DFT results

We ran r²SCAN molecular dynamics on the recoil ejection of O from the surface of α-cristobalite SiO2(101) slab with 4.9 OCH3 per nm² on its surface (1.63 nm² slab at 0 K, O launched at 12.02 eV along the outward normal from 3.31 Å below the top atom, 2 bonds to substrate Si, single run) and found that its kinetic energy of the O along the normal (at 75.94 fs) is 0.49 eV, its kinetic energy of the O along the normal (at 96.94 fs) is 0.46 eV, its kinetic energy of the O along the normal (at 119.44 fs) is 0.46 eV and its kinetic energy of the O along the normal (at 140.44 fs) is 0.45 eV.
When the recoil ejection of O from the surface of aminated m-HfO2(001) surface, with 3.8 nm⁻² bridging NH2 and 3.8 nm⁻² bridging OH (1.06 nm² slab at 0 K, O launched at 11.03 eV along the outward normal from 1.25 Å below the top atom, 2 bonds to substrate Hf, single run) is calculated with r²SCAN molecular dynamics, the kinetic energy of the O along the normal (at 55.24 fs) is 1.37 eV and the kinetic energy of the O along the normal (at 67.24 fs) is 1.16 eV.